Computed values

H2SiCO in I212121, (001) surface; r2SCAN+rVV10; ionisation energy: 6.2 eV
ZnGaPS in R3m; r2SCAN+rVV10; net spin moment: 0.0 Bohr magnetons per atom
Hf3PtB4 in P-6m2; r2SCAN; rigidity modulus: 120 GPa; Young's modulus (Y): 306 GPa
In3AlAs4 in Amm2, (100) surface; r2SCAN; E_surf: 0.6 J m-2
Hg8ZnTe9 in C2; r2SCAN+rVV10; average volume per atom: 30 A^3/atom
GdCu3Al4O12 in Im-3; r2SCAN+U (remark: the magnetic order is undecided); net spin moment: 0.3 Bohr magnetons per atom
triclinic F1 Gd1 O15 Zr7 in P1, no. 1; r2SCAN; D_calc: 6.22 g cm⁻³; formation energy ΔEcp relative to the most competing phases: 42 meV atom⁻¹; E_coh: 7.39 eV/atom
monoclinic C6 Ta5 Zr1 in C2/m, no. 12; r2SCAN (remark: 100% if the elements aren't told apart); area fraction of the dominant facet family in the Wulff shape: 67 %
orthorhombic P2 Si1 Zn1 in Pna21, no. 33, (010) surface plane; r2SCAN; E_surf: 0.8 J m-2
AgMg3GaTe5 in C222; r2SCAN+rVV10; formation energy: -0.7 eV/atom
trigonal B5 Sc3 Tl1 in P-3m1, no. 164; r2SCAN; net spin moment: 0.1 Bohr magnetons per atom
hexagonal As5 Ca2 Cs1 Cu9 in P-6m2, no. 187; r2SCAN; formation energy: -0.4 eV/atom
tetragonal Al1 Sc1 in I-4, no. 82; r2SCAN; average volume per atom: 19 A^3/atom
spinel MgIn2O4 in Fd-3m, no. 227; r2SCAN; rigidity modulus: 65 GPa; Young's modulus (Y): 170 GPa
rhombohedral H1 Mo1 N3 Si1 in R3m, no. 160; r2SCAN+rVV10; net spin moment: 0.0 Bohr magnetons per atom
orthorhombic In1 Rb1 Se1 Te1 in Fmmm, no. 69; r2SCAN+rVV10; average volume per atom: 33 A^3/atom
cubic Co2 Fe1 Si1 in Fm-3m, no. 225; r2SCAN; rigidity modulus: 124 GPa; Young's modulus (Y): 315 GPa
monoclinic O6 Pb2 Sb1 Y1 in P21/c, no. 14; r2SCAN; net spin moment: 0.0 Bohr magnetons per atom
SnO(SO4) in Pnma, start: r²SCAN; GW (G0W0 from r2SCAN); calculated bandgap: 5.6 eV
tetragonal Ba40 Bi14 Ge1 Mo1 O16 in I4/mmm, no. 139; r2SCAN+rVV10; rigidity modulus: 15 GPa; Young's modulus (Y): 41 GPa
CsSrCaLaMg8Al8N16 in I-4, (210) surface; r2SCAN; E_surf: 1.3 J m-2
BaSrCa5Bi2SiO6 in Amm2; r2SCAN; equilibrium morphology flatness: 2.28; area fraction of the dominant facet family in the Wulff shape: 53 %; weighted surface energy γ̄ (Wulff shape): 0.56 J m-2
ThMo2O8 in P21/c; r2SCAN; D_calc: 4.92 g cm⁻³; formation energy ΔEcp relative to the most competing phases: 8 meV atom⁻¹; E_coh: 6.33 eV/atom; vs experimental value: ThMo2O8 (β (orthorhombic, low-temperature), Pbca): density = 5.01 g/cm³
CaCo2P2 in I4/mmm; r2SCAN; average volume per atom: 14 A^3/atom
cubic As2 Cu3 In5 Se6 in I-43m, no. 217; r2SCAN+rVV10; net spin moment: 0.0 Bohr magnetons per atom
Rb2Ti4O9 in P63/m; r2SCAN; net spin moment: 0.0 Bohr magnetons per atom
Sc3TiRh4BiTe3 in P-43m, (110) surface; r2SCAN+rVV10; E_surf: 1.4 J m-2
monoclinic Li12 Nb2 O17 Sb2 in Cm, no. 8; HSE06; calculated bandgap: 5.2 eV
LiVO3·H2O in P1; r2SCAN+rVV10; net spin moment: 0.0 Bohr magnetons per atom
monoclinic Ag1 Cl11 K12 O6 Rb12 in C2, no. 5; an optimally tuned hybrid with spin-orbit coupling; calculated bandgap: 4.0 eV
Ta2AuB in Cmcm; r2SCAN; average volume per atom: 14 A^3/atom
CsGe6Nb24Te24 in P4/m; r2SCAN+rVV10; formation energy: -0.6 eV/atom